Calculated properties

crystal; space group; case; method; remark; result
MgAl2SiP4; Pmc21; -; r2SCAN+rVV10; -; incompressibility 86 GPa
InS; Pnnm; -; Boltzmann equation in r2SCAN; -; "Wigner coherence term as a fraction of the total lattice thermal conductivity at 300 K (r2SCAN, Boltzmann transport) 1.31 %; ratio of largest to smallest principal lattice thermal conductivity at 300 K from the phonon Boltzmann equation at the r²SCAN level 2.86; smallest principal value of the lattice thermal conductivity tensor at 300 K from the Boltzmann transport equation with r²SCAN 3.08 W/m-K; average frequency-normalised phonon linewidth at 300 K (Boltzmann transport, r2SCAN) 1.69 %; orientation-averaged phonon thermal conductivity at 300 K from r²SCAN Boltzmann transport calculations 6.12 W/m-K"
zircon-type YVO₄; -; temperature: 600; HSE06 hybrid DFT; -; "κL along the highest-κL direction (BTE, HSE06, 600 K) 5.81 W/m-K; isotopically pure mean κL at 600 K (HSE06, BTE) 4.55 W/m-K; four-phonon scattering rate normalized to the total rate for heat-carrying phonons at 600 K (BTE at the HSE06 level) 13.7 %; phonon mean free path at 50% cumulative lattice thermal conductivity at 600 K (BTE, HSE06) 9.2 nm; a-axis lattice thermal conductivity at 600 K (BTE, HSE06) 3.92 W/m-K; κL along b at 600 K (BTE, HSE06) 3.92 W/m-K"
DyBiO₂Cl₂; Pmma; -; HSE06 hybrid DFT; -; heat of formation -2.24 eV per atom
2H-TaTe₂; P6₃/mmc; -; r2SCAN+D4; -; incompressibility 32 GPa
CuGe₂O₅; Pmma; -; HSE06 hybrid DFT; -; calculated band gap Eg 4.17 eV
Co₂FeAu₃O₆; C2/m; temperature: 300; HSE06 hybrid DFT; without scattering by spins, k-mesh untested; "κL along the highest-κL direction (BTE, HSE06, 300 K) 34.55 W/m-K; isotopically pure mean κL at 300 K (HSE06, BTE) 27.97 W/m-K; a-axis lattice thermal conductivity at 300 K (BTE, HSE06) 24.81 W/m-K; κL along b at 300 K (BTE, HSE06) 24.41 W/m-K; κL along c at 300 K (HSE06, phonon BTE) 33.87 W/m-K"
PtP₂; R-3m; -; r2SCAN+D4; -; incompressibility 164 GPa